| Formula | Symmetry | Case | experiment | Method | Remark | Effective mass of electrons [m0] |
|---|---|---|---|---|---|---|
| Li8PbO6 | R-3 | - | - | LAK | - | 0.75 |
| AlCu4In3O8 | C2/m, No. 12 | - | - | DFT-PBEsol | - | 0.51 |
| AlGa2LuO6 | R3, No. 146 | under uniaxial strain of +1% in the [0001] direction | - | DFT-PBE | - | 0.30 |
| Li2FeCoO4 | C2/m | - | - | DFT-r2SCAN | - | 1.51 |
| GeSnBr2I2 | R3m | - | - | DFT-PBE | - | 0.37 |
| CrSi2 | P6422 | -2.4% uniaxial strain along [0001] | unstrained CrSi2 (C40, P6222): electron mass 12 m_e (density-of-states) | DFT-PBEsol | - | 0.83 |
| MgO5Zn4 | R3m, No. 160 | under biaxial strain of +1.5% in the (0001) plane | - | DFT-PBEsol | - | 0.18 |
| Ga4S3Se | P3m1, No. 156 | under biaxial strain of -0.75% in the (0001) plane | - | PBE+D3 | doubtful | 0.18 |
| Cs2Pb2Cl3I3 | Pmm2 | at 0.5 GPa | - | DFT-PBEsol | - | 0.25 |
| Mo4SeTe7 | Pm | - | - | rev-vdW-DF2 | doubtful | 0.53 |
| GeN2Si | P3m1, No. 156 | - | - | DFT (LDA) | - | 0.50 |
| Ti2N2O | Cmc21 | - | - | DFT (LDA) | - | 0.93 |